First-principles data

Calculations on rhombohedral Th₃Ga₂S₂ [R3̄m] with r²SCAN yield a V/N of 23 Å³/atom. Calculations on low-pressure magnesium boronitride with diffusion Monte Carlo on cohesion (with LDA's fixed nodes) yield a cohesive energy E_coh from diffusion quantum Monte Carlo of 4.65 eV/atom.